DFT results

Crystal  Space group  Case  observed  Method  Remark  Electron effective mass m* [m_0]
B2AsSb  R3m, no. 160  ε_[0001] = -3%, uniaxial  -  r²SCAN  -  0.32
GaBPSb  P3m1, no. 156  (0001) in-plane biaxial strain of +2%  -  GGA-PBEsol  -  0.27
ScInN2  P4/nmm, no. 129  -  -  vdW-DF  -  0.34
ScCuS2  P3m1  -  -  GGA-PBEsol  -  0.67
zinc-blende ZnS  F-43m  -  electron mass 0.34 m_e (cubic)  DFT-LDA  -  0.16
GaAl3N4  I-42m  -4.5% biaxial strain in the (100) plane  -  GGA-PBEsol  doubtful  0.38
MgO  -  P = 3 GPa  -  GGA-PBE  -  0.35
BAlN2  P3m1, no. 156  -  -  GGA-PBEsol  -  0.49